Calculated properties

LAK on r²SCAN geometries predicts that an O atom (bonded to 2 In and 1 Ga; 3.55 Å from the defect) at interstitial H (charge +1; as a hydroxyl; nearest metals Ga at 2.5 Å, Ga at 2.5 Å, In at 2.6 Å, Ga at 2.7 Å and In at 3.1 Å) in a-InGaZnO (In:Ga:Zn = 2:2:1) (remark: such values missed their lab check; a learned potential made the glass) has a nuclear quadrupole coupling constant C_Q of ¹⁷O of 5.45 MHz.
rev-vdW-DF2 gives C/HfSi(210) (adatom, Si-terminated surface, b < c < a) (remark: the surface itself rearranges) a smallest bond length between C of the adsorbate and Si of the surface of 1.83 Å and a smallest bond length between C of the adsorbate and Hf of the surface of 2.08 Å.
PBE0-D3(BJ)//ωB97X-D3(BJ) predicts that the gas-phase dissociative ionization e⁻ + MoO(Me-amd)2 → MoO(Me-amd) + Me-amd⁺ (rearranged) + 2 e⁻ (Me-amd: N,N'-dimethylacetamidinato) (remark: not checked against measurements) has a thermodynamic energy threshold E_thr at 0 K of 12.69 eV.
rev-vdW-DF2 predicts that C2H5 adsorbed on the Si-terminated (10-11) surface of hexagonal MoSi2 (remark: this method missed its lab check) has a formation energy with CH4(g) and H2(g) as reference states of 0.60 eV.
DFT-HSE06 predicts that a single O vacancy in the near-interface region of an amorphous Al2O3/(-201)-oriented β-Ga2O3 structure (1.0 Å from interface 2 in a-Al2O3, coordinated by 3 Al) (remark: one site in one model; a metastable level; this method missed its lab check) has an E(+1/0) − EV(β-Ga2O3) of 4.03 eV, a transition level below conduction band of β-Ga2O3 (+1/0) of 0.16 eV, a (+1/0) charge transition level above the a-Al2O3 VBM of 3.32 eV and an E_CBM(a-Al2O3) − ε(+1/0) of 2.12 eV.
ωB97X-D3(BJ) predicts that the gas-phase oxidative addition WCp2 + NH3 → WH(NH2)Cp2 has a charge on the tungsten centre in the product by Hirshfeld partitioning of 0.31 e.
DFT-r2SCAN gives an O vacancy capturing one H in amorphous In-Zn-O (In:Zn = 5:1) (EF = EC, 12 sampled sites capable of trapping electrons) (remark: a learned potential made the glass; not checked against measurements) a share of sites most stable in charge state +1 of 100 %.
RPBE//r²SCAN+rVV10 predicts that the removal of one surface atom as H2O(g) on HCl/In2O3(111) (bixbyite phase, coverage 10.1 nm⁻², clean starting surface) (lateral cell area of 1.78 nm²) (remark: not checked against measurements; a rebuilt layer, which a real surface needn't reach; an upper bound) has a removal energy of the most easily removed site found, with surface species providing any ligands of -0.11 eV.
LAK + Landauer transport gives bcc W bicrystal containing interstitial C at an asymmetric Σ75 boundary, (3 -4 0)∥(2 -11 10), misoriented by 52.2° (ML-potential energy ranking 3 of 135 (1 = lowest energy), solute loading 0.66 atoms per nm²) (remark: the same calculation in r2SCAN missed its lab check on pure metals' clean boundaries) a RA_doped − RA_clean of -0.046 fΩ m², a resistance-area product of 1.96 fΩ m², a mean electron reflection probability for incidence from the (3 -4 0) grain of 58.2 %, a mean electron reflection probability for incidence from the (2 -11 10) grain of 58.0 % and a Landauer conductance per unit area of 0.2967 ×10¹⁵ S/m².
LDA + Kubo-Greenwood on PBEsol geometries predicts that a random distribution of zirconium vacancies in ZrSi2 [Cmcm] (Zr-site fraction 35%, overall site fraction 11.8/100, no phonons, direction-averaged) (remark: not checked against measurements; many defects may have changed form on relaxing; a cell changed shape, which a film might not allow) has a ρ0 of 155 μΩ·cm and a specific residual resistivity of the defects ρ0/c of 13 μΩ cm per % of sites.
LC-ωPBE-D3(BJ)/SMD//B3LYP-D4 gives the breaking of the Ge-H bond by aqueous OH⁻ in germanium modeled as the cluster Ge(GeH3)(OH)2-H (3 additional explicit H₂O, etchant at 1 mol L⁻¹, associative reaction path) (remark: this method missed its lab check) a product-complex free energy at 25 °C, referenced to the free reactants of 0.1 kJ/mol.
PBEsol at r²SCAN's lattice predicts that Al substituting for Si next to an interstitial O atom in 4H-SiC (4H polytype, charge -1, Cs symmetry, local vibrational mode: the only one, an asymmetric C-O-Si stretch) has a harmonic vibrational wavenumber of 1228 cm^-1.
r²SCAN+rVV10 predicts that the reaction Si-CH3 + NH3 → Si-NH2 + CH4 of one molecule with one Si-CH3 bond in methyl-terminated OSG (SiCOH) with Me/Si ≈ 0.33 (Si30C10O55H30 cell) (attack on Si bonded to 3 O and 1 C, cleaving one 1.84 Å bond to C that carries 3 H and 1 Si, at 107°, 113° and 114° to that bond, site chosen for low TS energy) (remark: barely checked against measurements; the glass is a bond-switching model; probably about 0.2 eV too low, to judge by coupled cluster on molecules) has a reaction barrier measured from the free molecule and the empty glass of 1.83 eV and an Ea (from the molecule's lowest state next to the bond) of 1.90 eV.
ωB97M-V//ωB97X-D3(BJ) predicts that the gas-phase dissociative ionization e⁻ + Zr(tBu)Cl3 → ZrCl3⁺ + tBu + 2 e⁻ (remark: not checked against measurements) has a thermodynamic energy threshold E_thr at 0 K of 10.50 eV.
a collision-limit estimate on PBE0-D3(BJ) gives the gas-phase reaction SiH2(NHMe2) → SiH2 + HNMe2 (remark: not checked against measurements) an upper-limit estimate of log10(k∞ / s⁻¹) at T = 200 °C of 1.4, an upper-limit estimate of log10(k∞ / s⁻¹) at T = 300 °C of 4.3 and an upper-limit estimate of log10(k∞ / s⁻¹) at T = 400 °C of 6.3.
ωB97M-V/SMD//B3LYP-D4 predicts that the first transition state in the aqueous cleavage of the Si-N bond of Si(NH2)2F-NHSiH3 (a cluster model of silicon nitride) by two HF (3 further explicit waters, etchant at 1 mol/L, its parts already together, associative path; at this point: Si-F forms and H transfer) has a Si–N(leaving group) Wiberg bond index of 0.82, an IAO charge on the central Si atom of 1.89 e, a net atomic charge of the leaving N from IAO population analysis of -1.20 e and a Wiberg bond index of the forming Si–F bond of 0.08.
PBEsol with a finer k-mesh on r²SCAN+rVV10 geometries gives a TiN(001)/P4mm-PbTiO3(001)/TiN(001) capacitor under short-circuit boundary conditions (17 cation planes thick, ending in TiO2, rock-salt TiN strained to fit the film, abrupt single-domain model) (remark: the same calculation in r2SCAN+rVV10 missed its lab check; the electrode is strained by up to 8.1%; sensitive to the k-mesh; carriers spilled into the film in r2SCAN+rVV10, so barriers and fields reflect a pinned band edge, not the interface; includes any change in the interface's bonding) a ferroelectric modulation of the electron barrier height (polarisation away from minus towards the electrode) of 0.69 eV.
ωB97M-V//ωB97X-D3(BJ) predicts that the gas-phase dissociative electron attachment e⁻ + SiEtCl3 → SiCl3⁻ + C2H5 (remark: not checked against measurements) has a thermodynamic energy threshold E_thr at 0 K of 0.90 eV.
B2GP-PLYP-D3(BJ)//ωB97X-D3(BJ) predicts that the gas-phase dissociation ZrCpF2 → ZrCpF + F (remark: not checked against measurements) has a BDE(0 K) of 6.68 eV.
DFT-HSE06 gives an O vacancy near the interface of amorphous SiO2 on amorphous InGaZnO4 (model 2) (4.4 Å into the amorphous SiO2 from interface 2, at a site bonded to 2 Si) (remark: one site in one model; this method missed its lab check) a (+2/0) charge transition level above the a-InGaZnO4 VBM of 1.62 eV, an E_CBM(a-InGaZnO4) − ε(+2/0) of 1.00 eV, a (+2/0) charge transition level above the a-SiO2 VBM of 2.59 eV and an E_CBM(a-SiO2) − ε(+2/0) of 4.88 eV.
DFT-r2SCAN predicts that vanadium (V, which isn't a vacancy) on Si's site in diamond cubic Si [Fd-3m] (net spin 1 μB at charge 0 and 2 μB at charge -1) (remark: the spin is unsure) has a generalized coordinate change ΔQ, charge states 0/-1 of 0.62 amu^½ Å and a maximum atomic displacement between charge states 0 and -1 of 0.03 Å.
PBE0-D3(BJ)/SMD//B3LYP-D4 gives the aqueous cleavage of the Zr-O bond of Zr(OH)3-OZr(OH)3 (a cluster model of ZrO2) by HO2⁻ (keeping its O-O bond) (3 further explicit waters, etchant at 1 mol/L, a path on which the metal first binds the new group) (remark: this method missed its lab check; includes the metal's uptake of water; the metal may hold too few waters; forms with a further bridge, which can be much lower, were left out) a Gibbs free energy change at 25 °C from the separated reactants to transition state 4 (in which 2 H transfers occur) of -75.5 kJ/mol, a Gibbs energy of the fourth intermediate relative to the separated reactants (with the bond whole and a new group other than water on the metal, 25 °C) of -109.2 kJ/mol, a Gibbs energy change from the separated reactants to the fifth transition state (Zr–O bond rupture) at 25 °C of -65.8 kJ/mol and a product-complex free energy at 25 °C, referenced to the free reactants of -72.5 kJ/mol.
r²SCAN+rVV10 predicts that an inhibitor layer of 3-hexyne (bound by hexyne → C6H9* + H*) on bare C54 TiSi2(001) surface (1.57 nm² supercell, coverage of 0.6 molecules/nm²) (remark: the slab has a lower form) has a surface work function of 3.57 eV.
PBEsol ΔSCF on r²SCAN+rVV10 geometries gives a Cl atom (in Cl2Si; bonded to Si; one of 2 alike) of reacted SiCl4 (split into Cl2Si (on Co) and 2 × Cl (on Co and Si)) on uncovered (111) face of CoSi2 with a terminal silicon–cobalt–silicon trilayer (θ = 0.91 nm⁻²) (remark: its lab check passed, but had no case like this; other products may be lower) a binding energy of the Cl 2p3/2 photoemission line (zero at the Fermi level, calibrated using one measured line) of 199.25 eV.
r²SCAN-D4/SMD//B3LYP-D4 gives the aqueous cleavage of the Si-O bond of Si(OSi(OH)3)2F-OSi(OH)3 (a cluster model of SiO2) by HF (3 additional explicit H₂O, etchant at 1 mol L⁻¹, associative reaction path) (remark: this method missed its lab check) a product-complex free energy at 25 °C, referenced to the free reactants of 5.6 kJ/mol.
RPBE on r²SCAN geometries gives the (111) SESF in AlTi [P4/mmm] (displacement vector 1/6[11-2] on each of two successive planes) (remark: the same calculation in r2SCAN missed its lab check) a fault energy per unit area of 152 mJ/m².
DFT-r2SCAN gives a Ga atom (neighbours O at 1.83, 1.86 and 1.86 Å; nearest metal Zn at 2.88 Å; 1.87 Å from the defect) with the most spin in its sphere at an O vacancy (charge +1; the missing O was bonded to 1 In, 1 Ga and 2 Zn; nearest metals Ga at 1.9 Å, Zn at 2.0 Å, Zn at 2.3 Å, In at 2.5 Å and Zn at 3.0 Å) in a-InGaZnO4 model prepared by cooling at 3 K/ps (remark: a learned potential made the glass; this form is never the stable one in HSE06) an integrated s spin density within the atom's PAW sphere of 0.070 electrons, a p spin population ρp inside the atom's PAW sphere of 0.083 electrons and a d component of the site-projected spin magnetisation (PAW sphere) of 0.013 electrons.
ωB97M-V//PBE0-D3(BJ) gives the gas-phase reaction AlCl2(iPr-amd) → AlCl2 + iPr-amd (iPr-amd: N,N'-diisopropylacetamidinato) (remark: not checked against measurements) a BDE at 298 K of 535.0 kJ/mol, a ΔG_rxn at 298 K and 1 bar of 475 kJ/mol, a ΔG_rxn at 500 K and 1 bar of 431 kJ/mol and a ΔG_rxn at 700 K and 1 bar of 388 kJ/mol.
CCSD(T)//PBE0-D3(BJ) gives the gas-phase reaction SiF3(NHMe) → SiF3 + NHMe (remark: not checked against measurements) a BDE at 298 K of 470.7 kJ/mol.
DFT-r2SCAN predicts that an In atom (neighbours O at 2.03, 2.11, 2.14, 2.19 and 2.41 Å; nearest metal Ga at 3.18 Å; 4.86 Å from the defect) at an O vacancy (charge +1; the missing O was bonded to 2 Ga and 2 Zn; nearest metals Ga at 1.8 Å, Zn at 2.2 Å, Zn at 2.4 Å, Ga at 3.0 Å and Zn at 3.1 Å) in a-InGaZnO (In:Ga:Zn = 1:3:6) (remark: a learned potential made the glass; it may ionize in a larger cell; this form is never the stable one in HSE06) has an integrated s spin density within the atom's PAW sphere of 0.006 electrons, a p spin population ρp inside the atom's PAW sphere of 0.002 electrons and a d component of the site-projected spin magnetisation (PAW sphere) of 0.000 electrons.
harmonic transition-state theory on optB88-vdW//rev-vdW-DF2 gives the reaction Ru(Me-amd)2* → Ru(CH3NC(CH3)NCH2)(Me-amd)* + H* on Ru/Si-terminated CsCl-type RuSi(110) (Me-amd: N,N'-dimethylacetamidinate) (remark: the same calculation in rev-vdW-DF2 missed its lab check on barriers; the barrier may be far too high, as the path may not begin at the reactant's lowest pose) a 200 °C forward rate constant, log10(k/s⁻¹) of -0.4, a 300 °C forward rate constant, log10(k/s⁻¹) of 2.1, a 400 °C forward rate constant, log10(k/s⁻¹) of 3.8 and a log10 of the backward rate constant in site⁻¹ s⁻¹ at 300 °C and unit coverages of 6.4.
rev-vdW-DF2 on r²SCAN+rVV10 geometries predicts that the reaction Hf-O + NH3 → Hf-NH2 + H-O of one molecule with one Hf-O bond in amorphous HfO2 (at one 1.92 Å bond picked for a low transition state and for a low product, with the attacked Hf bonded to 7 O, and the leaving O to 2 Hf at an angle of 113° to the bond) (remark: barely checked against measurements; a learned potential made the glass; other bonds change too; probably about 0.2 eV too low, to judge by coupled cluster on molecules; the search is unsure in glasses with a metal; includes the molecule's move from another atom, where it may react more easily; the attacked bond doesn't fully break) has an Ea (from the molecule's lowest state next to the bond) of 0.72 eV.